Calculated properties

Ta4MgN3 (No. 2) / DFT (r2SCAN) / volume: 12.6 Å³/atom
amorphous SiO2/HfO2 with an oxide layer of 75% B and 25% Ta / DFT (r2SCAN) (remark: a learned potential made the glass) / increase in stack thickness: 2.51 Å / energy per cation relative to the crystalline oxide: 0.128 eV